Computed values

Na<sub>2</sub>MnGeO<sub>4</sub> (space group No. 7); r2SCAN, with HSE06's ε∞; maximum electromechanical coupling coefficient k_t² 12.6 %; highest longitudinal piezoelectric g constant 225.1 mV m/N; maximum piezoelectric energy-harvesting FOM (e<sub>31</sub>,f)²/(ε_0ε_r) 15.3 GPa; largest squared coupling factor of the thickness-shear mode 22.5 %
AuAlSiO4 (space group R3c); r²SCAN; maximum electromechanical coupling coefficient k_t² 2.7 %; maximum longitudinal piezoelectric coefficient d<sub>33</sub> 5.5 pC/N; e<sub>33</sub>,max 0.41 C m⁻²; maximum effective transverse piezoelectric coefficient e<sub>31</sub>,f 0.34 C m⁻²; highest longitudinal piezoelectric g constant 111.4 mV m/N; maximum piezoelectric energy-harvesting FOM (e<sub>31</sub>,f)²/(ε_0ε_r) 2.7 GPa
CuAlSiO4 (space group R3c); r²SCAN; maximum electromechanical coupling coefficient k_t² 3.9 %; maximum longitudinal piezoelectric coefficient d<sub>33</sub> 4.9 pC/N; e<sub>33</sub>,max 0.45 C m⁻²; maximum effective transverse piezoelectric coefficient e<sub>31</sub>,f 0.31 C m⁻²; highest longitudinal piezoelectric g constant 116.4 mV m/N; maximum piezoelectric energy-harvesting FOM (e<sub>31</sub>,f)²/(ε_0ε_r) 2.7 GPa
CrP<sub>3</sub>O<sub>9</sub> (space group No. 9); r2SCAN+U, with HSE06's ε∞; maximum electromechanical coupling coefficient k_t² 0.1 %; highest longitudinal piezoelectric g constant 19.3 mV m/N; maximum piezoelectric energy-harvesting FOM (e<sub>31</sub>,f)²/(ε_0ε_r) 0.2 GPa; largest squared coupling factor of the thickness-shear mode 0.2 %
ZrV3O9 (space group C2/c); a symmetry test for piezoelectricity; maximum electromechanical coupling coefficient k_t² 0.0 %; maximum longitudinal piezoelectric coefficient d<sub>33</sub> 0.0 pC/N; magnitude of the longitudinal piezoelectric coefficient d<sub>33</sub> along c 0.0 pC/N; e<sub>33</sub>,max 0.00 C m⁻²; maximum effective transverse piezoelectric coefficient e<sub>31</sub>,f 0.00 C m⁻²; highest longitudinal piezoelectric g constant 0.0 mV m/N
Cu2MnSiS4 (space group Pmn21); r2SCAN, with PBEsol+U's ε∞; maximum electromechanical coupling coefficient k_t² 0.7 %; highest longitudinal piezoelectric g constant 39.0 mV m/N; maximum piezoelectric energy-harvesting FOM (e<sub>31</sub>,f)²/(ε_0ε_r) 1.0 GPa; largest squared coupling factor of the thickness-shear mode 1.0 %
Li<sub>2</sub>ErCuBr<sub>6</sub> (space group No. 5); r2SCAN+rVV10; maximum electromechanical coupling coefficient k_t² 9.3 %; maximum longitudinal piezoelectric coefficient d<sub>33</sub> 26.3 pC/N; e<sub>33</sub>,max 0.43 C m⁻²; maximum effective transverse piezoelectric coefficient e<sub>31</sub>,f 0.30 C m⁻²; highest longitudinal piezoelectric g constant 331.6 mV m/N; maximum piezoelectric energy-harvesting FOM (e<sub>31</sub>,f)²/(ε_0ε_r) 1.3 GPa
Zr<sub>15</sub>VO<sub>32</sub> (space group No. 1); r2SCAN, with HSE06's ε∞; maximum electromechanical coupling coefficient k_t² 0.3 %; highest longitudinal piezoelectric g constant 10.6 mV m/N; maximum piezoelectric energy-harvesting FOM (e<sub>31</sub>,f)²/(ε_0ε_r) 0.6 GPa; largest squared coupling factor of the thickness-shear mode 0.5 %
stannite Cu2ZnSiTe4 (space group I-42m); r2SCAN+rVV10; maximum electromechanical coupling coefficient k_t² 0.1 %; maximum longitudinal piezoelectric coefficient d<sub>33</sub> 1.1 pC/N; e<sub>33</sub>,max 0.09 C m⁻²; maximum effective transverse piezoelectric coefficient e<sub>31</sub>,f 0.09 C m⁻²; highest longitudinal piezoelectric g constant 10.0 mV m/N; maximum piezoelectric energy-harvesting FOM (e<sub>31</sub>,f)²/(ε_0ε_r) 0.1 GPa
Na<sub>2</sub>CdGeO<sub>4</sub> (space group No. 82); r²SCAN; maximum electromechanical coupling coefficient k_t² 7.0 %; maximum longitudinal piezoelectric coefficient d<sub>33</sub> 11.8 pC/N; e<sub>33</sub>,max 0.71 C m⁻²; maximum effective transverse piezoelectric coefficient e<sub>31</sub>,f 0.80 C m⁻²; highest longitudinal piezoelectric g constant 168.4 mV m/N; maximum piezoelectric energy-harvesting FOM (e<sub>31</sub>,f)²/(ε_0ε_r) 10.2 GPa
Ag<sub>2</sub>MnGeS<sub>4</sub> (space group No. 82); r2SCAN, with HSE06's ε∞; maximum electromechanical coupling coefficient k_t² 1.5 %; highest longitudinal piezoelectric g constant 105.2 mV m/N; maximum piezoelectric energy-harvesting FOM (e<sub>31</sub>,f)²/(ε_0ε_r) 2.2 GPa; largest squared coupling factor of the thickness-shear mode 8.0 %
CdBeS2 (space group I-42d); r²SCAN; maximum electromechanical coupling coefficient k_t² 0.4 %; maximum longitudinal piezoelectric coefficient d<sub>33</sub> 2.1 pC/N; e<sub>33</sub>,max 0.20 C m⁻²; maximum effective transverse piezoelectric coefficient e<sub>31</sub>,f 0.18 C m⁻²; highest longitudinal piezoelectric g constant 26.9 mV m/N; maximum piezoelectric energy-harvesting FOM (e<sub>31</sub>,f)²/(ε_0ε_r) 0.4 GPa
NaLi<sub>2</sub>ErI<sub>6</sub> (space group No. 5); r2SCAN+rVV10; maximum electromechanical coupling coefficient k_t² 0.2 %; maximum longitudinal piezoelectric coefficient d<sub>33</sub> 3.3 pC/N; e<sub>33</sub>,max 0.06 C m⁻²; maximum effective transverse piezoelectric coefficient e<sub>31</sub>,f 0.07 C m⁻²; highest longitudinal piezoelectric g constant 46.9 mV m/N; maximum piezoelectric energy-harvesting FOM (e<sub>31</sub>,f)²/(ε_0ε_r) 0.1 GPa
AgMgGaSe<sub>3</sub> (space group No. 8); r2SCAN+rVV10; maximum electromechanical coupling coefficient k_t² 0.8 %; maximum longitudinal piezoelectric coefficient d<sub>33</sub> 5.0 pC/N; e<sub>33</sub>,max 0.23 C m⁻²; maximum effective transverse piezoelectric coefficient e<sub>31</sub>,f 0.26 C m⁻²; highest longitudinal piezoelectric g constant 65.8 mV m/N; maximum piezoelectric energy-harvesting FOM (e<sub>31</sub>,f)²/(ε_0ε_r) 0.9 GPa
SbP<sub>3</sub>O<sub>9</sub> (space group No. 9); r²SCAN; maximum electromechanical coupling coefficient k_t² 8.5 %; maximum longitudinal piezoelectric coefficient d<sub>33</sub> 10.7 pC/N; e<sub>33</sub>,max 0.84 C m⁻²; maximum effective transverse piezoelectric coefficient e<sub>31</sub>,f 0.59 C m⁻²; highest longitudinal piezoelectric g constant 114.0 mV m/N; maximum piezoelectric energy-harvesting FOM (e<sub>31</sub>,f)²/(ε_0ε_r) 3.5 GPa
Fe<sub>7</sub>Ti<sub>5</sub>O<sub>18</sub> (space group No. 1); r2SCAN+U+rVV10, with HSE06's ε∞; maximum electromechanical coupling coefficient k_t² 0.4 %; highest longitudinal piezoelectric g constant 15.8 mV m/N; maximum piezoelectric energy-harvesting FOM (e<sub>31</sub>,f)²/(ε_0ε_r) 1.1 GPa; largest squared coupling factor of the thickness-shear mode 1.1 %